Calculations on Si3H8 adsorbed on the CH2CHCH2-precovered (1.7 nm⁻²), Ni/Si-terminated NiSi(111) surface (1.16 nm² cell) with RPBE//rev-vdW-DF2 (remark: the same calculation in rev-vdW-DF2 missed its lab check on clean surfaces; an adsorbed state may be short-lived) yield a ΔE_ads relative to the clean surface (positive = weaker adsorption) of 0.05 eV. With r2SCAN+rVV10//rev-vdW-DF2, we obtain for Al(CH3)3 on Mo(321) with 3.0 preadsorbed (CH3)3CN per nm² (1.67 nm² cell) (remark: the same calculation in rev-vdW-DF2 missed its lab check on clean surfaces; it may split as it lands; an adsorbed state may be short-lived; the layer has a lower arrangement that the search missed; the search may have missed a lower arrangement of the layer; the clean surface's cell may differ in width) a ΔE_ads relative to the clean surface (positive = weaker adsorption) of 1.35 eV. Calculations on Cu atom on the Al-terminated θ-CuAl2(001) surface precovered with 19.2 H/nm² (1.46 nm² cell) with RPBE//rev-vdW-DF2 (remark: the same calculation in rev-vdW-DF2 missed its lab check on clean surfaces; the surface itself rearranges) yield a ΔE_ads relative to the clean surface (positive = weaker adsorption) of -0.56 eV. With r2SCAN+rVV10//rev-vdW-DF2, we obtain for adsorbed CH3CH2OH on Ir(111) (cyclopentadienyl precoverage 1.9 nm⁻²) (1.61 nm² cell) (remark: the same calculation in rev-vdW-DF2 missed its lab check on clean surfaces; the layer has a lower arrangement that the search missed; the clean surface's cell may differ in width; it binds differently on the clean surface) a ΔE_ads relative to the clean surface (positive = weaker adsorption) of 0.14 eV. Calculations on adsorbed HCl on CoSi(100) (mixed Co/Si termination, H precoverage 15.4 nm⁻²) (1.17 nm² cell) with r2SCAN+rVV10//rev-vdW-DF2 (remark: the same calculation in rev-vdW-DF2 missed its lab check on clean surfaces; the slab's lower magnetic state isn't used; it binds differently on the clean surface) yield a ΔE_ads relative to the clean surface (positive = weaker adsorption) of 0.26 eV. Calculations on CH3O adsorbed on Rh(211) precovered with 1.7 (Cp) per nm² (1.78 nm² cell) with RPBE//rev-vdW-DF2 (remark: the same calculation in rev-vdW-DF2 missed its lab check on clean surfaces; the search may have missed a lower arrangement of the layer; the clean surface's cell may differ in width) yield a ΔE_ads relative to the clean surface (positive = weaker adsorption) of 0.11 eV. Calculations on N2 on Ru(0001) with 1.9 chd nm⁻² preadsorbed (1.59 nm² cell, chd: 1,3-cyclohexadiene) with RPBE//rev-vdW-DF2 (remark: the same calculation in rev-vdW-DF2 missed its lab check on clean surfaces; the clean surface's cell may differ in width) yield a ΔE_ads relative to the clean surface (positive = weaker adsorption) of 0.12 eV. Calculations on Al(CH3)2Cl adsorbed on Al/Ni-terminated NiAl(110) precovered with 3.0 Me-amd per nm² (1.64 nm² cell, Me-amd: N,N'-dimethylacetamidinate) with optB88-vdW//rev-vdW-DF2 (remark: the same calculation in rev-vdW-DF2 missed its lab check on clean surfaces; the clean surface's cell may differ in width; it binds differently on the clean surface) yield a ΔE_ads relative to the clean surface (positive = weaker adsorption) of 0.58 eV. With optB88-vdW//rev-vdW-DF2, we obtain for Al(N(CH3)2)3 adsorbed on Al/Sc-terminated Al3Sc(111) precovered with 7.9 Br per nm² (2.03 nm² cell) (remark: the same calculation in rev-vdW-DF2 missed its lab check on clean surfaces; it binds differently on the clean surface) a ΔE_ads relative to the clean surface (positive = weaker adsorption) of 1.16 eV. Calculations on Ti(N(CH3)2)3Cp adsorbed on Si-terminated C54-TiSi2(111) precovered with 4.4 I per nm² (1.82 nm² cell) with optB88-vdW//rev-vdW-DF2 (remark: the same calculation in rev-vdW-DF2 missed its lab check on clean surfaces; it binds differently on the clean surface) yield a ΔE_ads relative to the clean surface (positive = weaker adsorption) of 0.56 eV. With optB88-vdW//rev-vdW-DF2, we obtain for SiHCl3 on Si-terminated Mo3Si(110) with 3.7 preadsorbed N(CH3)2 per nm² (1.35 nm² cell) (remark: the same calculation in rev-vdW-DF2 missed its lab check on clean surfaces; the search may have missed a lower arrangement of the layer; it binds differently on the clean surface) a ΔE_ads relative to the clean surface (positive = weaker adsorption) of 0.08 eV. With r2SCAN+rVV10//rev-vdW-DF2, we obtain for Al(CH3)3/RuAl(100) (Al-terminated) with 3.1 Cp/nm² preadsorbed (1.61 nm² cell) (remark: the same calculation in rev-vdW-DF2 missed its lab check on clean surfaces; the clean surface's cell may differ in width; it binds differently on the clean surface) a ΔE_ads relative to the clean surface (positive = weaker adsorption) of 0.98 eV.